Simulation summary

Cd2SnGeAs4 in No. 39 by vdW-DF-cx (remark: doubtful: it includes the strain energy of another functional's geometry) => energy relative to the I-42m order -1.519 meV/atom
Ti5Mo3 in No. 123 by DFT-PBEsol (remark: doubtful: it relaxed to a cell whose proportions differ from the given one's by over 8%) => volume 15.8 Å³ per atom